{"formula": "the transition state of the gas-phase ligand exchange BCl3 + BH3 → BHCl2 + BH2Cl", "case": "singlet path, step 1 of 2", "xc": "ωB97X-D3(BJ)", "B–Cl distance (bond formed in the reaction) [Å]": 2.29, "boron-chlorine bond order from Mayer analysis for the bond that the reaction forms": 0.35}
{"formula": "ligand-transfer intermediate in the gas-phase reaction InCl3 + BH3 → InHCl2 + BH2Cl", "case": "spin singlet, original and newly formed bonds coexisting", "xc": "ωB97X-D3(BJ)", "B–Cl distance (bond formed in the reaction) [Å]": 2.01, "boron-chlorine bond order from Mayer analysis for the bond that the reaction forms": 0.73}
{"formula": "reactant complex (RC) of the protolysis BCl3(g) + N2H4(g) → BCl2NHNH2(g) + HCl(g)", "case": "2S+1 = 1", "xc": "ωB97X-D3(BJ)", "B–Cl distance (bond broken in the reaction) [Å]": 1.83, "B-Cl MBO (bond broken on reaction)": 1.15, "H–N distance (bond broken in the reaction) [Å]": 1.02, "H-N MBO (bond broken on reaction)": 0.97, "B–N distance (bond formed in the reaction) [Å]": 1.61, "boron-nitrogen bond order from Mayer analysis for the bond that the reaction forms": 0.89}
{"formula": "gaseous BCl3", "case": "name: boron trichloride", "xc": "ωB97X-D3(BJ)", "central atom–ligand distance d(B–Cl) [Å]": 1.739, "θ(Cl–B–Cl) [°]": 120}
{"formula": "gaseous BClI2", "case": "name: chlorodiiodoborane", "xc": "ωB97X-D3(BJ)", "boron–chlorine distance [Å]": 1.731, "central atom–ligand distance d(B–I) [Å]": 2.103, "bond angle ∠(Cl–B–I) [°]": 120, "θ(I–B–I) [°]": 120}
{"formula": "RhCl(CO)2 + BH3 → RhH(CO)2 + BH2Cl ligand-exchange transition state in the gas phase", "case": "spin multiplicity 1, reaction step 2/2", "xc": "ωB97X-D3(BJ)", "B–Cl distance (bond formed in the reaction) [Å]": 1.86, "boron-chlorine bond order from Mayer analysis for the bond that the reaction forms": 0.99}
{"formula": "ligand-transfer intermediate in the gas-phase reaction HfCl4 + BH3 → HfHCl3 + BH2Cl", "case": "spin singlet, original and newly formed bonds coexisting", "xc": "ωB97X-D3(BJ)", "B–Cl distance (bond formed in the reaction) [Å]": 1.93, "boron-chlorine bond order from Mayer analysis for the bond that the reaction forms": 0.79}
{"formula": "entrance-channel complex of the gas-phase CuCl + BH3 → CuH + BH2Cl exchange reaction", "case": "2S+1 = 1", "xc": "ωB97X-D3(BJ)", "B–Cl distance (bond formed in the reaction) [Å]": 4.14, "boron-chlorine bond order from Mayer analysis for the bond that the reaction forms": 0.05}
{"formula": "gaseous BCl2(NH2)⁻", "case": "doublet, anion of: aminodichloroborane", "xc": "ωB97X-D3(BJ)", "remark": "the ion is at best metastable", "central atom–ligand distance d(B–Cl) [Å]": 1.882, "boron–nitrogen distance [Å]": 1.485, "θ(Cl–B–Cl) [°]": 112, "bond angle ∠(Cl–B–N) [°]": 111}
{"formula": "entrance-channel complex of the gas-phase RhCl3 + BH3 → RhHCl2 + BH2Cl exchange reaction", "case": "2S+1 = 1", "xc": "ωB97X-D3(BJ)", "B–Cl distance (bond formed in the reaction) [Å]": 3.41, "boron-chlorine bond order from Mayer analysis for the bond that the reaction forms": 0.00}
{"formula": "gaseous BCl(AsH3)", "case": "name: (arsine)chloroboron", "xc": "ωB97X-D3(BJ)", "remark": "the neutral has a lower form", "boron–chlorine distance [Å]": 1.716, "boron–arsenic distance [Å]": 3.087, "bond angle ∠(As–B–Cl) [°]": 111}
{"formula": "the transition state of the gas-phase ligand exchange RhCl3 + BH3 → RhHCl2 + BH2Cl", "case": "singlet path, step 2 of 2", "xc": "ωB97X-D3(BJ)", "B–Cl distance (bond formed in the reaction) [Å]": 1.91, "boron-chlorine bond order from Mayer analysis for the bond that the reaction forms": 0.84}
{"formula": "entrance-channel complex of the gas-phase RhCl(PF3)2 + BH3 → RhH(PF3)2 + BH2Cl exchange reaction", "case": "2S+1 = 1", "xc": "ωB97X-D3(BJ)", "B–Cl distance (bond formed in the reaction) [Å]": 3.62, "boron-chlorine bond order from Mayer analysis for the bond that the reaction forms": 0.03}
{"formula": "ligand-transfer intermediate in the gas-phase reaction RhCl(CO)2 + BH3 → RhH(CO)2 + BH2Cl", "case": "spin singlet, original and newly formed bonds coexisting", "xc": "ωB97X-D3(BJ)", "B–Cl distance (bond formed in the reaction) [Å]": 1.91, "boron-chlorine bond order from Mayer analysis for the bond that the reaction forms": 0.82}
{"formula": "gaseous BCl2(AsH3)⁺", "case": "singlet, cation of: (arsine)dichloroboron", "xc": "ωB97X-D3(BJ)", "central atom–ligand distance d(B–Cl) [Å]": 1.700, "boron–arsenic distance [Å]": 2.070, "bond angle ∠(As–B–Cl) [°]": 116, "θ(Cl–B–Cl) [°]": 128}
{"formula": "gaseous BCl(OtBu)⁻", "case": "singlet, in loosely held pieces, anion of: (tert-butoxo)chloroboron", "xc": "ωB97X-D3(BJ)", "boron–chlorine distance [Å]": 6.437, "boron–oxygen distance [Å]": 1.263}
{"formula": "ligand-transfer intermediate in the gas-phase reaction ScCl3 + BH3 → ScHCl2 + BH2Cl", "case": "spin singlet, original and newly formed bonds coexisting", "xc": "ωB97X-D3(BJ)", "B–Cl distance (bond formed in the reaction) [Å]": 1.98, "boron-chlorine bond order from Mayer analysis for the bond that the reaction forms": 0.74}